Computed values

Compound; Space group; measured; Functional; Result
ordered LaCu2As0.5P1.5; P-4m2, #115; -; DFT (r2SCAN); "ε2^inter(0.5 eV) 15; ε2^inter(0.75 eV) 11; ε2^inter(1 eV) 12; ε2^inter(1.25 eV) 13; ε2^inter(1.5 eV) 11; ε2^inter(2 eV) 19"
Al3 Mg6 Sr2; P-62m, #189; -; DFT (r2SCAN); formation energy from the elements 0.0 eV atom⁻¹
Cl1 Ni1 Se1; Pmmn, #59; -; hybrid DFT (HSE06); calculated VBM–CBM gap 0.0 eV
Al8 Hf3 Sc1; R3m, #160; -; DFT (r2SCAN); "mean Bader effective charge QB of Sc 1.37 e; mean Bader effective charge QB of Hf 0.86 e; mean Bader effective charge QB of Al -0.49 e"
N8 Na4 Pa3 Ta1; R-3m, #166; -; DFT (r2SCAN); "minimum tantalum–nitrogen bond distance d_min 2.16 angstrom; minimum protactinium–nitrogen bond distance d_min 2.26 angstrom; minimum sodium–nitrogen bond distance d_min 2.63 angstrom"
Ge1 Mg1 Rh2; P4/mmm, #123; -; DFT (r2SCAN); formation energy from the elements -0.6 eV atom⁻¹
Fe1 Mn2 Sn1; Imm2, #44; -; DFT (r2SCAN); product of resistivity and electron mean free path along the least favourable axis 58.9 ×10⁻¹⁶ Ω m²
Cu2 La2 O6 Sr1; I4/mmm, #139; -; DFT (r2SCAN); "B/G ratio 1.98; compressional wave velocity 5.95 km s⁻¹; transverse wave speed cT 3.27 km s⁻¹; vm 3.65 km s⁻¹; θD 457 K; minimal lattice thermal conductivity (k_min) 1.2 W/(m K)"
Cs1 K1 O3 Sn2; R-3m, #166; -; r2SCAN+rVV10; "occupation n_5p per Sn atom 1.4; DOS-weighted average of E − E_VBM over occupied Sn 5p states -3.43 eV; occupation n_2p per O atom 5.1; DOS-weighted average of E − E_VBM over occupied O 2p states -3.42 eV"
Ag1 Mg5; P4/mmm, #123; -; DFT (r2SCAN); "color coordinate L* 95; CIELAB red-green coordinate a* -1; b* value -1; metric chroma C*ab 1"
Ba3 Ga2 Sb4; C2/m, #12; -; r2SCAN+rVV10; "occupation n_5p per Ba atom 6.0; normalized first moment of the occupied Ba 5p projected density of states about EF -13.82 eV; occupation n_4s per Ga atom 1.3; normalized first moment of the occupied Ga 4s projected density of states about EF -6.38 eV; occupation n_4p per Ga atom 2.0; occupation n_5s per Sb atom 1.7"
Cs3 S3 Sc1; C2/m, #12; -; r2SCAN+rVV10; "mean Bader basin volume V_Bader of Cs 40.2 Å^3; mean Bader basin volume V_Bader of Sc 11.7 Å^3; mean Bader basin volume V_Bader of S 41.0 Å^3"
Bi2 O6 Sr1; P-31m, #162; optical gap 2.0 eV (diffuse reflectance); DFT (r2SCAN); Eg (r2SCAN, no SOC) 1.77 eV
NbMoS4; Pm; -; r2SCAN+rVV10; "mean Bader basin volume V_Bader of Nb 12.1 Å^3; mean Bader basin volume V_Bader of Mo 12.9 Å^3; mean Bader basin volume V_Bader of S 21.8 Å^3"
Au3 Pd4 Sb1; I4/mmm, #139; -; DFT (r2SCAN); avg. Im ε_inter for λ from 800 to 2500 nm 35
C8H6Br2O2; P21/c, #14; -; r2SCAN+SOC; "spin splitting ΔEVB 0.00 meV; α (VB spin splitting) 0.00 eV Å; conduction band spin-splitting energy 0.00 meV; coefficient α of the linear-in-k spin splitting in the conduction band 0.00 eV Å"
In1 Y2 Zn16; R3m, #160; -; DFT (r2SCAN); "plasma frequency 4.37 eV; Fermi-surface rms average of vF 7.87 ×10⁵ m/s; ρ0λ product 21.3 ×10⁻¹⁶ Ω m²; plasma frequency along the direction where it is lowest 4.20 eV; largest intraband plasma frequency 4.70 eV; ρ × λ (best axis) 19.2 ×10⁻¹⁶ Ω m²"
Al8 Fe1 Mg3 O36 Si10; C2, #5; -; r2SCAN+U shifted to the HSE06 gap; "static refractive index n(0) 1.52; high-frequency relative permittivity 2.32; n(589 nm) 1.53; long-wavelength refractive-index anisotropy 0.013; refractive-index anisotropy at 589 nm 0.013; Abbe's number 73"
Mn5Si3-type Zr5Si3; -; -; DFT (r2SCAN); "C_abs/V of a small sphere in water (400–700 nm) 14 μm²/μm³; C_abs/V of a small sphere in water (700–1350 nm) 4.7 μm²/μm³"
Cu3 Pd4 Zr2; C2/m, #12; -; DFT (r2SCAN); "Vzz(Zr) 3.40 ×10²¹ V/m²; EFG asymmetry parameter η at the Zr site 0.06; absolute value of eQV_zz/h at the zirconium nucleus 14.5 MHz; Zr NQR frequency ν_NQR (highest line) 4.33 MHz"
Co1 K3 O3; P63/m, #176; -; r2SCAN+U; "Co magnetic moment 2.65 Bohr magnetons; O magnetic moment 0.32 Bohr magnetons"
Pd7 Se2 Sn1; I4/mmm, #139; -; DFT (r2SCAN); "occupation n_4d per Pd atom 9.3; normalized first moment of the occupied Pd 4d projected density of states about EF -2.97 eV; occupation n_5s per Sn atom 1.4; normalized first moment of the occupied Sn 5s projected density of states about EF -8.25 eV; occupation n_5p per Sn atom 2.5; normalized first moment of the occupied Sn 5p projected density of states about EF -4.32 eV"
C4H6F4Li2N2O11S4; P-1; -; r2SCAN+rVV10; "E_hull 274 meV/atom; cohesion energy 4.28 eV atom⁻¹; calculated density 2.02 g/cm³"
Fr3 H8 Mo1; I-42m, #121; -; DFT (r2SCAN); "minimum molybdenum–hydrogen bond distance d_min 1.75 angstrom; minimum francium–hydrogen bond distance d_min 3.03 angstrom"